Computed values

Task: estimate the HSE06 hybrid DFT result for a Se_O center in SrBi2O6 [P-31m, No. 162] (1 in 18).
Answer: energy of substitution 2.2 eV

Q: What does DFT (PBEsol) give for Cu6AsPS4Se4 [Amm2, No. 38]?
A: The electronic DOS in a window of about ±0.4 eV centered on the Fermi energy is 0.241 states/eV per atom and the energy relative to the composition-weighted average of Cu3AsS2Se2 and Cu3PS2Se2 in their Fmm2 forms is 5.072 meV per atom.

Q: What does HSEsol+SOC give for the ScBi3S6 (010) surface [P2_1/m, No. 11] (7.7 Å film) (remark: doubtful: it includes the strain energy of another functional's geometry)?
A: The E_surf is 0.3 J m⁻².

Task: estimate the vdW-DF-C09 result for Ba4Ru4AsP3F4 [I4mm, No. 107].
Answer: calculated band gap E_g 0.0 eV